Computed values

## InGaZnO4 in a low-density amorphous state at 4.75 g/cm³, O atom (bonded to 2 In, 1 Ga and 1 Zn; 2.57 Å from the defect) at interstitial H (charge -1; as H on metal; nearest metals Zn at 1.7 Å, In at 1.8 Å, Zn at 2.9 Å, In at 3.2 Å and Ga at 3.3 Å)
LAK on r²SCAN geometries results
remark: such values missed their lab check; a learned potential made the glass; usually not the lowest form at this charge; the sign means little, as η is near 1
quadrupole coupling C_Q of ¹⁷O: 3.57 MHz